{"compound": "Cu3Al", "space_group": "Pmmn", "method": "GGA-PBE", "density of electronic states g(E) within roughly 0.4 eV on either side of the Fermi level [states/eV per atom]": 0.317}
{"compound": "gray As", "space_group": "R-3m", "method": "DFT-LDA", "density of electronic states g(E) within roughly 0.4 eV on either side of the Fermi level [states/eV per atom]": 0.138}
{"compound": "Ta3Ag", "space_group": "Pm-3n", "system": "neutral point defect Ta_Ag, simulation box of 32 atoms", "method": "GGA-PBEsol", "density of electronic states g(E) within roughly 0.4 eV on either side of the Fermi level [states/eV per atom]": 0.998}
{"compound": "NbTi3Si4", "space_group": "Pmmm", "method": "GGA-PBEsol", "density of electronic states g(E) within roughly 0.4 eV on either side of the Fermi level [states/eV per atom]": 0.601}
{"compound": "SnSi4Ge3C2", "space_group": "Imm2", "method": "DFT-LDA", "density of electronic states g(E) within roughly 0.4 eV on either side of the Fermi level [states/eV per atom]": 0.160}
{"compound": "Ni2Al5", "space_group": "C2/m", "system": "neutral point defect V_Al (next to 8 Al and 5 Ni), simulation box of 28 atoms", "method": "GGA-PBEsol", "density of electronic states g(E) within roughly 0.4 eV on either side of the Fermi level [states/eV per atom]": 0.361}
{"compound": "A15 Zr3Sn", "space_group": "Pm-3n", "method": "GGA-PBEsol", "density of electronic states g(E) within roughly 0.4 eV on either side of the Fermi level [states/eV per atom]": 1.279}
{"compound": "hcp Cd", "space_group": "P6_3/mmc", "system": "point defect Ag_Cd, doped with 4.17% silver and biaxially strained by +2% in the (0001) plane", "method": "optB88-vdW", "density of electronic states g(E) within roughly 0.4 eV on either side of the Fermi level [states/eV per atom]": 0.340}
{"compound": "WO2", "space_group": "P2_1/c", "method": "r²SCAN", "density of electronic states g(E) within roughly 0.4 eV on either side of the Fermi level [states/eV per atom]": 0.144}
{"compound": "Ga3Sn", "space_group": "Cm", "system": "point defect Cd_Ga (site 1 of 3), 1 out of 24", "method": "r²SCAN", "density of electronic states g(E) within roughly 0.4 eV on either side of the Fermi level [states/eV per atom]": 0.259}
{"compound": "LiIr3", "space_group": "Imm2", "system": "point defect Pd_Ir (next to 8 Ir and 4 Li), 16.7% Pd doping", "method": "GGA-PBE", "density of electronic states g(E) within roughly 0.4 eV on either side of the Fermi level [states/eV per atom]": 0.682}
{"compound": "Ta4Nb4C5P3", "space_group": "Cm", "method": "rev-vdW-DF2", "density of electronic states g(E) within roughly 0.4 eV on either side of the Fermi level [states/eV per atom]": 0.655}
{"compound": "Ti2NbTa2C5", "space_group": "R3m", "method": "DFT-LDA", "density of electronic states g(E) within roughly 0.4 eV on either side of the Fermi level [states/eV per atom]": 0.311}
{"compound": "HfSnS2Se2", "space_group": "P2/m", "system": "neutral S vacancy, under +0.5% of biaxial strain in the (100) plane, 24-atom cell", "method": "PBE+D3(BJ)", "density of electronic states g(E) within roughly 0.4 eV on either side of the Fermi level [states/eV per atom]": 0.173}
{"compound": "Na3Li3ZnGa2", "space_group": "Cm", "method": "AM05", "density of electronic states g(E) within roughly 0.4 eV on either side of the Fermi level [states/eV per atom]": 0.403}
{"compound": "HfZrTiN3", "space_group": "P3m1", "system": "neutral point defect Ti_Hf, simulation box of 24 atoms", "method": "r²SCAN", "density of electronic states g(E) within roughly 0.4 eV on either side of the Fermi level [states/eV per atom]": 0.366}